Computed values

* C3H5CuN4S (space group P21/c): r²SCAN+rVV10 elastic stiffness C46 -0.1 GPa